PBEsol+SOC gives orthorhombic Fe1 O1 Pd1 Te1 (Pmmn, no. 59) (ferromagnetic alignment) a computed bandgap energy of 0.00 eV.
PET-OMat-S (machine-learned potential) predicts that Fe3Co2PdNi6 (Pm) has a volume per atom of 11.4 Å³/atom.
GFN1-xTB (tight binding) predicts that MoCu8 (I4/mmm) (remark: without LO-TO splitting) has a highest phonon wavenumber at q = 0 (without LO–TO splitting) of 133 cm^-1.
HSE06+D3(BJ) predicts that cubic S2 Si1 (Pa-3, no. 205) (remark: doubtful: it includes the strain energy of another functional's geometry) has an E$_{form}$ of -0.41 eV per atom. In the lab, S2 Si1 (Ibam) shows a formation enthalpy of -250.6 kJ/mol (298 K).
HSE06+D3(BJ) gives monoclinic C$_{8}$H$_{7}$NO$_{2}$ (P2$_{1}$, no. 4) (at 1 GPa) a computed bandgap energy of 3.53 eV.
r2SCAN gives monoclinic As1 Ge1 Mg1 Sb1 (C2, no. 5) (C2 ordered phase, 67% dissimilar pairs) a computed bandgap energy of 0.69 eV.
PBEsol predicts that monoclinic Ba$_{2}$BiTaO$_{6}$ (uniaxially strained by +1% along [100]) has a minimum optical phonon frequency ω$_{min}$ at the Γ point (imaginary modes negative) of 54.86 cm^-1, a mean high-frequency relative permittivity of 5.696 and a polarization-averaged long-wavelength refractive index of 2.387.
PBEsol gives Au8Ag (I4/mmm) (-0.5% uniaxial strain along [110]) (remark: doubtful: the k-mesh, or the interpolation on it, may be too coarse) an elastic strain energy of 0.215 meV per atom and a tension-positive uniaxial stress of -0.827 GPa.
PBEsol gives tetragonal Al5 As2 P1 Sb2 (I-4m2, no. 119) (cell parameters taken from Ga$_{5}$PAs$_{2}$Sb$_{2}$) a computed bandgap energy of 0.78 eV.
HSE06 gives Li2Ga2S3Te (C2) a computed bandgap energy of 3.53 eV.
r2SCAN gives monoclinic Ag2 Ge1 S3 (Cc, no. 9) an effective mass of electrons of 0.16 mₑ.
r2SCAN predicts that orthorhombic Mn1 Ru1 Sc4 (Pmmn, no. 59) has an E$_{form}$ of -0.25 eV per atom.
rVV10 gives Hf2S3Se (R3m) a volume per atom of 23.3 Å³/atom.
r2SCAN+D3(BJ) predicts that trigonal S1 Se9 Sn3 Zr2 (P3m1, no. 156) (uniaxially strained by +3% along [11-20]) has a computed minimum vertical band gap of 1.151 eV.
HSE06+D3(BJ) gives C22H14N2 (P21/c) (at 6 GPa) (remark: without LO-TO splitting) a highest phonon wavenumber at q = 0 (without LO–TO splitting) of 3592 cm^-1.
PBEsol gives tetragonal Co3 Sn2 (P4/mmm, no. 123) (remark: doubtful) a near-Fermi-level density of states (DOS, window half-width ≈ 0.2 eV) of 1.211 states/eV per atom and a spin polarization around the Fermi energy of -60.77 %.